SevenNet-0 (machine-learned potential) run on MgLaSn (space group P6_3/mmc, hexagonal) (remark: without LO-TO splitting) finished: top zone-centre optical mode = 232 cm⁻¹
DFT-PBEsol run on ZrSi4C2Ge3 (space group Imm2, orthorhombic) (remark: without LO-TO splitting) finished: top zone-centre optical mode = 798 cm⁻¹
rVV10 run on Sr2TeBr2 (space group R-3m, rhombohedral), uniaxial strain ε = +0.75% along [0001] (remark: without LO-TO splitting) finished: top zone-centre optical mode = 157 cm⁻¹
BEEF-vdW run on Ag2HgSnS3Se (space group Cm, monoclinic), uniaxial strain ε = -2% along [010] (remark: without LO-TO splitting) finished: top zone-centre optical mode = 306 cm⁻¹
PET-OMat-S (machine-learned potential) run on ScTiN (space group P-6m2), on the lattice of ScZrN (remark: without LO-TO splitting) finished: top zone-centre optical mode = 548 cm⁻¹
DFT-PBEsol run on rubidium hydrosulfide (space group Cmcm, orthorhombic), external pressure of 4.5 GPa (remark: without LO-TO splitting) finished: top zone-centre optical mode = 2567 cm⁻¹
DFT-HSE06 run on ScHfRuNi (space group F-43m) (remark: without LO-TO splitting) finished: top zone-centre optical mode = 250 cm⁻¹
DFT (LDA) run on TiMnRhGe (space group F-43m, cubic) (remark: without LO-TO splitting) finished: top zone-centre optical mode = 265 cm⁻¹
HISS run on Ti3Pt2CoAl3 (space group P-62m, hexagonal) (remark: without LO-TO splitting) finished: top zone-centre optical mode = 400 cm⁻¹
DFT-r2SCAN run on GeSiCSn (space group Cc, monoclinic), external pressure of 5 GPa (remark: without LO-TO splitting) finished: top zone-centre optical mode = 777 cm⁻¹
DFT-r2SCAN run on HfCuAg3Zn (space group R3m, rhombohedral) (remark: without LO-TO splitting) finished: top zone-centre optical mode = 310 cm⁻¹
DFT-PBEsol run on europium oxychloride (space group R-3m, rhombohedral) (remark: without LO-TO splitting) finished: top zone-centre optical mode = 410 cm⁻¹